Computed values

r²SCAN predicts that an O atom (bonded to 2 In and 1 Ga; to 1 In, 1 Ga and 1 Zn without the defect; 2.71 Å from the defect) at an O vacancy holding one H (charge +1; as H on metal; the missing O was bonded to 3 In; nearest metals In at 2.0 Å, In at 2.1 Å, In at 2.4 Å, Ga at 3.1 Å and Zn at 3.3 Å) in amorphous phase of In-Ga-Zn-O with 2:3:1 cation stoichiometry (remark: such values missed their lab check; a learned potential made the glass) has a ¹⁷O quadrupolar coupling constant C_Q of 3.66 MHz and an asymmetry parameter η of the electric field gradient tensor of 0.76. r²SCAN gives a Ni-for-Si substitution in TiSi (space group Pnma, orthorhombic) (remark: not checked against measurements) a defect formation energy of dissolved Ni, chemical potentials fixed by bulk Ni and bulk Si of 0.88 eV. r²SCAN gives beryllium on the silicon sublattice at the C-core 90° Shockley partial dislocation in SiC (space group F-43m, cubic) (Burgers vector 1/6⟨112⟩, line along ⟨110⟩, glide plane (111), core structure: glide set, with the double-period reconstruction, one defect per 12.3 Å of line) (remark: this method missed its lab check in Si) a segregation energy from the bulk (charge state -1) to the dislocation core (charge state 0), Fermi level at mid-gap, sign chosen so that positive means attraction of 1.07 eV, a dislocation binding energy of the defect with charge 0, positive if attractive of 1.76 eV, a dislocation binding energy of the defect with charge -1, positive if attractive of 1.12 eV and a dislocation binding energy of the defect with charge -2, positive if attractive of 0.37 eV. ωB97X-D3(BJ) gives the TS of the protolysis IrF6(g) + PH3(g) → Ir(PH2)F5(g) + HF(g) (quartet path, step 1 of 2) an unsigned imaginary frequency νi of 97 cm⁻¹, a net charge of the first reactant fragment from Hirshfeld population analysis of -0.36 e and a fragment spin population of reactant 1 of 2.03. rev-vdW-DF2 predicts that the band of the antisymmetric C-H stretch of CH3 bonded to C (6 modes per cell) at the reacting site before the step O-H* + O-SiH2(NHtBu)* → (O)2SiH2* + tBuNH2 (earlier: SiH2(NHtBu)2 binds at O-H and loses NHtBu as tBuNH2) on amorphous InGaZnO4 with 6.9 OH per nm² (1.2 nm² cell) (remark: one small patch, and a learned potential made the glass) has an average length of the stretching bonds of 1.103 Å. rev-vdW-DF2 gives the band of the C-C stretch of CH bonded to two C and Rh (mixed with the skeletal bend at Rh bonded to two C and 9 Rh; the lower in wavenumber of 2 such; one mode per cell) at the reacting site before the step C5H5* + H* → CpH (earlier: CpH dissociates at a bond to H) on bare Rh(111) surface (1.0 nm² surface cell) (remark: not checked against measurements) an infrared intensity I⊥ (per cell, field perpendicular to the surface plane) of 0.8 km/mol. HSE06 (relaxed in HSE06) predicts that oxygen vacancy in amorphous indium–gallium–zinc oxide (In:Ga:Zn atomic ratio 1:4:1) (remark: a learned potential made the glass; not checked against measurements) has a site-to-site standard deviation of the minimum single-hop vacancy migration barrier, q = +2 of 0.26 eV. r²SCAN gives an interstitial P atom in TiAlN2 (space group I41/amd, tetragonal) (metastable kick-out configuration, P on an N site with that N pushed out, coordinated by 3 Al, 3 Ti and 2 N, N relaxed off-lattice, 0.08 Å from nearest ideal N site) (remark: rough, from a coarse k-mesh) a trace of the relaxation volume tensor of 23.0 Å^3. optB88-vdW on rev-vdW-DF2 geometries gives an ordered monolayer of the alkyne C14H26 (R-C≡CH → RCC* + ½ H2, R = dodecyl) on pristine (110) face of RuAl (3.99 molecules/nm², 1 per cell) (remark: not checked against measurements; r2SCAN+rVV10's magnetism here may be an artefact; noisy by about 0.05 eV) a work function of the bare surface of 4.92 eV. LAK on r2SCAN geometries predicts that an In atom (bonded to 6 O; 3.25 Å from the defect) at interstitial H (charge -1; as a hydroxyl; nearest metals In at 2.4 Å, In at 2.5 Å, In at 2.7 Å, In at 2.9 Å and Ga at 3.2 Å) in amorphous phase of In-Ga-Zn-O with 10:1:1 cation stoichiometry (remark: such values missed their lab check, which had only other elements; a learned potential made the glass; it may ionize in a larger cell; metals trap two of the electrons, and in HSE06 such forms are almost never as stable as charge +1; includes a lasting rearrangement of the glass) has a QCC C_Q for In-115 of 178 MHz. HSE predicts that La on Zr's site next to a vacancy of O in ZrSiO4 (space group I41/amd) (charge +2, spin 1/2, about C1 symmetry, nucleus: Si with 4 O at 1.61 to 1.65 Å, 2.89 Å from the atom with the most spin) (remark: the defect's images may have set the spin's place; the isotropic part lacks core polarization) has an A_iso(²⁹Si) of 11.9 MHz and an anisotropic ²⁹Si hyperfine constant b (A∥ = a + 2b) of -0.53 MHz. transition-state theory with Eckart tunneling on ωB97M-V//ωB97X-D3(BJ) predicts that the gas-phase abstraction Rh(MeCp)(chd) + Cl → Rh(cyclo[CH2CHCHCHCHCH])(MeCp) + HCl (chd: 1,3-cyclohexadiene) (remark: not checked against measurements; in ωB97M-V at 300 °C it's limited by collisions, so only an upper bound; overstated, as the saddle lies below the reactants) has a log10(k∞/cm³ molecule⁻¹ s⁻¹) at 100 °C of -9.4, a log10(k∞/cm³ molecule⁻¹ s⁻¹) at 200 °C of -9.4, a log10(k∞/cm³ molecule⁻¹ s⁻¹) at 300 °C of -9.3 and a log10(k∞/cm³ molecule⁻¹ s⁻¹) at 400 °C of -9.3. LC-ωPBE-D3(BJ)/SMD//B3LYP-D4 gives the aqueous oxidation of the Si-Si bond of SiF3-Si(GeH3)3 (a cluster model of SiGe) by peracetic acid (3 further explicit waters, etchant at 1 mol/L, an alternative to the lowest path found, multistep oxidation) (remark: this method missed its lab check) an overall free-energy barrier ΔG‡ (25 °C, largest climb from the reactants or any earlier minimum) of 61.8 kJ/mol. harmonic transition-state theory on rev-vdW-DF2 gives the reaction HCOOH* → COOH* + H* on Mo(110) precovered with 7.1 CO per nm² (1.12 nm² cell) (remark: this method missed its lab check on clean surfaces' barriers; the barrier may be too high, as the path starts above the reactants' lowest state; any barrier to entering the layer is left out) a log₁₀ of the reaction probability per gas-surface collision at 300 °C, without blocking by the layer of 0.0. DD-PBE0 predicts that Si self-diffusion along the Σ5 (001) twist grain boundary in diamond-cubic Si (with charge 0) (remark: not checked against measurements) has a Si vacancy migration energy along [310] of 1.85 eV, a Si vacancy migration energy along [-130] of 1.85 eV, a silicon self-interstitial migration barrier, [310] direction of 0.96 eV and a silicon self-interstitial migration barrier, [-130] direction of 1.14 eV. rev-vdW-DF2 predicts that the band of the antisymmetric Hf-O stretch of O bonded to two Al and Hf (mixed with the Al-O stretch of O bonded to two Al and Hf; one mode per cell) at the reacting site after the step O-H* + O-Hf(OH)3* → (O)2Hf(OH)2* + H2O (earlier: HfCl4 binds at O-H and loses Cl as HCl, then H2O replaces the grafted group's Cl with OH, releasing HCl (three times)) on hydroxylated α-Al2O3(0001) with a bridging OH density of 15.3 nm⁻² (1.4 nm² surface cell) (remark: not checked against measurements; the product may have lower forms; less sure, as it couples to atoms that were held) has an infrared intensity I⊥ (per cell, field perpendicular to the surface plane) of 21 km/mol. RPBE//r2SCAN+rVV10 predicts that the reaction Ga(C2H5)3(g) → Ga(C2H5)2* + C2H5* (dissociative adsorption; Ga(C2H5)2 goes to the Sb atom and C2H5 to the Ga atom) at two bonded surface atoms (bare Ga and bare Sb) on clean GaSb (110) (1.58 nm² supercell) (remark: r2SCAN+rVV10 missed its lab check on barriers) has an Ea (relative to the adsorbed state) of 0.36 eV, a transition state energy with respect to the isolated reactants of 0.61 eV, a reverse barrier height Eb,rev of 0.56 eV and an overall energy barrier (largest rise from any state to a later one) of 0.61 eV. r²SCAN predicts that mode I cleavage on (101) in PdSi (space group Pnma, orthorhombic) (MnP-type, b < a < c, cleaved between atomic layers 0.85 Å apart, both faces Si-terminated) has a decohesion stress at 1.4 Å opening without atomic relaxation of 10.3 GPa, a decohesion stress at 1.9 Å opening without atomic relaxation of 4.45 GPa, a decohesion stress at 2.6 Å opening without atomic relaxation of 1.63 GPa and a decohesion stress at 3.6 Å opening without atomic relaxation of 0.46 GPa. r²SCAN predicts that a free-standing (0001) nanofilm (thickness 1.34 nm) of Re (space group P63/mmc, hexagonal) (6-layer slab at 300 K, current in the [11-20] direction) (remark: not checked against measurements) has a ballistic conductance per unit width of 19.9 G₀/nm, a ballistic conductance per unit cross-sectional area of 1.15 ×10¹⁵ S/m², a specific ballistic conductance (G/A) divided by its bulk value of 1.04 and a conductivity relative to bulk at the same constant relaxation time of 1.13. ωB97X-D3(BJ) predicts that the reactant complex of the gas-phase ligand exchange WOF4 + SiH(CH3)3 → WH(O)F3 + SiF(CH3)3 (singlet) has a length of the W–F bond that is cleaved in the reaction of 1.87 Å, a W-F Mayer bond order (bond broken by the reaction) of 0.96, a length of the Si–H bond that is cleaved in the reaction of 1.51 Å, a Si-H Mayer bond order (bond broken by the reaction) of 0.72, a W–H distance (bond formed in the reaction) of 2.17 Å and a W–H Mayer BO (bond made in the reaction) of 0.19. r2SCAN+rVV10 predicts that a shorted capacitor of tetragonal (P4mm) KNbO3 (001) between Pt(001) electrodes (16 cation planes thick, ending in NbO2 below and KO above, fcc Pt strained to fit the film, abrupt single-domain model, polarized toward the top interface, planes counted from the interface that the polarization points away from) (remark: not checked against measurements) has a layer-resolved out-of-plane cation–anion polar shift (cation layer 7) of 0.16 Å, a layer-resolved out-of-plane cation–anion polar shift (cation layer 8) of 0.11 Å, a layer-resolved out-of-plane cation–anion polar shift (cation layer 9) of 0.16 Å, a layer-resolved out-of-plane cation–anion polar shift (cation layer 10) of 0.11 Å, a layer-resolved out-of-plane cation–anion polar shift (cation layer 11) of 0.16 Å and a layer-resolved out-of-plane cation–anion polar shift (cation layer 12) of 0.11 Å. r2SCAN on r2SCAN+rVV10 geometries predicts that a surface Hf atom (bonded to 6 O, and to O of the adsorbate; 1.8 Å below the adsorbate-free surface's top heavy atom) beside intact adsorbed SiMe3(OH) on monoclinic HfO2(-111) hydroxylated to 2.3 bridged and 2.3 terminal OH groups/nm² (at a coverage of 0.76/nm²) has a Bader charge on Hf in the ground state of 2.68 e and an atoms-in-molecules (AIM) charge on Hf with the core vacancy present and its charge counted of 2.82 e. r²SCAN predicts that an Os-for-N substitution in ZrN (space group Fm-3m, cubic) has a Bader charge on Os of -2.01 e, an Os site moment, m(Os) of 0 μB, a trace of the relaxation volume tensor of 17.7 Å^3 and a shortest osmium-zirconium distance of 2.45 Å. optB86b-vdW predicts that a bilayer of H-WSeTe (Se-W-Te from the bottom) on H-WSeTe (Te-W-Se from the bottom) in AbA AcA stacking (sites lettered from the bottom, anions in capitals) (remark: not checked against measurements; sensitive to the choice of valence shells) has a total energy referenced to the AbA BaB-stacked structure of 79.13 meV per unit cell and a vdW gap d_vdW (atomic plane to atomic plane) of 3.745 Å. G0W0@ωB97X-D3(BJ)//ωB97X-D3(BJ) gives gaseous NiF(dmap) (name: (1-dimethylamino-2-propoxo)fluoronickel) (remark: not checked against measurements) an IE of occupied level 25, numbered from the top with degenerate levels merged of 14.2 eV, an IE of occupied level 26, numbered from the top with degenerate levels merged of 14.4 eV, an IE of occupied level 27, numbered from the top with degenerate levels merged of 14.6 eV, an IE of occupied level 28, numbered from the top with degenerate levels merged of 14.9 eV, an IE of occupied level 29, numbered from the top with degenerate levels merged of 15.0 eV and an IE of occupied level 30, numbered from the top with degenerate levels merged of 15.3 eV. optB88-vdW//rev-vdW-DF2 predicts that CHCHCCH on the Al-terminated (100) surface of NiAl (remark: the same calculation in rev-vdW-DF2 missed its lab check) has a ΔE_form (ref. CH4(g) and H2(g)) of 3.49 eV. HSE06 ΔSCF on r2SCAN+rVV10 geometries predicts that a Cl atom (bonded to Hf, and to Si of the surface; Cl-Hf 2.69 Å, Cl-surface Si 2.26 Å) of intact adsorbed HfCp2Cl2 on amorphous SiO2 after drying, with 1.4 free OH/nm² and exposed, strained Si centers (at a coverage of 0.69/nm²) (remark: its lab check passed, but had no case like this; one small patch, and a learned potential made the glass; the surface is metastable, as it has a lower form) has a Cl 2p3/2 binding energy (referenced to the vacuum level of the adsorbate-free surface, calibrated to one measured line) of 205.62 eV. HSE gives near-interfacial V_O defect containing 2 added F atoms, a-La2O3 on a-SiO2 (within non-crystalline La2O3, 1.8 Å from interface no. 1) (remark: one site in one model; this method missed its lab check) an A_iso(17O) of the atom with the highest spin population, q = +1 of -41.4 MHz. ωB97M-V/SMD//B3LYP-D4 predicts that Si–N bond cleavage in the silicon nitride cluster model Si(NHSiH3)2(NH2)-NHSiH3 by HF with HCl in aqueous solution (associative mechanism, 3 additional explicit waters, preformed etchant complex at 1 mol/L) (remark: this method missed its lab check) has a free energy of the third transition state (Si-N bond breaking) with respect to the isolated reactants at 25 °C of -59.7 kJ/mol and a Gibbs free energy of the product complex relative to the separated reactants at 25 °C of -116.2 kJ/mol. PBE0-D3(BJ)/SMD//B3LYP-D4 with no outer waters and a literature proton hydration energy gives the dissociation equilibrium [Bi(C4H5O6)(H2O)7]²⁺ ⇄ H⁺ + [Bi(C4H4O6)(H2O)5]⁺ + 2 H2O in aqueous medium (ligand, in any protonation state: L-tartrate) (remark: the same calculation in ωB97M-V/SMD missed its lab check; the method's mean absolute error on like measurements is 4.1 log units) an acid dissociation constant (pKa) at 25 °C of -3.3. PBEsol on r2SCAN geometries predicts that an extra Ir atom in amorphous silicon oxycarbide with 9% C and no H (mean over cells' lowest sites) (remark: not checked against measurements; the glass is a bond-switching model; this method may prefer other sites) has a (1+/1-) defect level above the top of the valence band of 2.46 eV. ωB97M-V/SMD//B3LYP-D4 predicts that the aqueous cleavage of the Si-N bond of Si(SiH3)3-NHSiH3 (a cluster model of silicon-rich nitride) by acid hydrolysis with H3O⁺ (explicit solvation by 3 further H2O, 1 mol dm⁻³ etchant, by an associative mechanism) (remark: this method missed its lab check; no saddle was found, so a constrained structure stands in for it) has a ΔE_elec of TS1 (Si-O formation) vs. separated reactants of -20.4 kJ/mol.